First-principles data

Q: What does DFT (r2SCAN) give for a C interstitial defect in Ti<sub>2</sub>InN MAX phase?
A: The C binding energy (one added atom) is -2.60 eV, the relaxation volume of one C interstitial is 9.6 Å^3 and the net cell magnetic moment change ΔM for one added C atom is 1.35 Bohr magnetons.